DFT results

When the band of the Si-O stretch of OH bonded to Si (mixed with the bend of OH bonded to Si; motion of the slab's own bonds; the lower in wavenumber of 2 such; one mode per cell) at the reacting site after the step O-H* + HfCl4 → O-HfCl3* + HCl on hydroxylated α-quartz SiO<sub>2</sub>(0001) with 9.7 geminal Si–OH per nm² (1.4 nm² per periodic cell) is calculated with rev-vdW-DF2 (remark: not checked against measurements; the product may have lower forms; less sure, as it couples to atoms that were held), the infrared intensity per cell for polarization perpendicular to the surface is 10 km/mol. We ran r²SCAN+rVV10 on the band of the antisymmetric C-H stretch of CH3 bonded to Al (2 modes per cell) at the reacting site after the step AlMe2(OiPr) → AlMe(OiPr)* + Me* on bare Mo(110) (1.1 nm² cell) (remark: not checked against measurements; the product may have lower forms) and found that its infrared intensity per cell for polarization perpendicular to the surface is 5.0 km/mol.